YSc2N3 (P-3m1), +2% uniaxial strain along [0001] / PET-OMat-S+D3(BJ) (machine-learned potential) / wavenumber of the lowest-lying optical phonon at the Brillouin zone centre (negative if imaginary): 144.3 1/cm
rhombohedral CuCrS2 (#160), +2% biaxial strain in the (0001) plane / r²SCAN / wavenumber of the lowest-lying optical phonon at the Brillouin zone centre (negative if imaginary): 79.69 1/cm